Simulation summary

Compound & Case & Method & Remark & Result \\
\hline
amorphous SiO2 with 4.1 OH per nm² & reaction [C2H3O2]* + MoCl5 → Cl* + [C2H3O2]MoCl4 at a full inhibitor layer of acetic acid (bound by AcOH + OH* → C2H3O2* + H2O; 3.4 per nm²), less one molecule per cell,, 1.45 nm² cell, gas at 10 Pa & transition-state theory on r2SCAN+rVV10 & not checked against measurements; an unconfirmed saddle; one patch of a glass that a learned potential made; the slab has a lower form; with estimated vibrations & log10 of the prefactor of the reaction from the adsorbed state in s⁻¹ at 400 °C 13.2; log10 of the rate constant from the adsorbed state in s⁻¹ at 400 °C 0.4 \\
gas-phase reaction [Pb(OEt)2]2 → 2 Pb(OEt)2 & - & a collision-limit estimate on CCSD(T)//PBE0-D3(BJ) & not checked against measurements & log10 of the upper limit to the high-pressure-limit rate constant (s⁻¹) at 200 °C 0.0; log10 of the upper limit to the high-pressure-limit rate constant (s⁻¹) at 300 °C 3.4; log10 of the upper limit to the high-pressure-limit rate constant (s⁻¹) at 400 °C 5.8 \\
pair of neutral Sc and Cu atoms in vacuum & lowest electronic state found, classical scattering by the repulsive part of the potential, Sc striking Cu at rest, by laboratory energy & scalar-relativistic r2SCAN & not checked against measurements & −(1/N)(dE/dx)_n at E = 171 eV 263 eV Å²; −(1/N)(dE/dx)_n at E = 512 eV 475 eV Å²; −(1/N)(dE/dx)_n at E = 1707 eV 844 eV Å²; −(1/N)(dE/dx)_n at E = 5122 eV 1290 eV Å² \\
cyclo[CH(CH3)CH2CH2CH2CH2]* + * → cyclo[C(CH3)CH2CH2CH2CH2]* + H* over Ir(111) & - & rev-vdW-DF2 & this method missed its lab check & forward activation barrier from the adsorbed reactant 0.79 eV; energy of the activated complex relative to the reactant in the gas phase 0.00 eV \\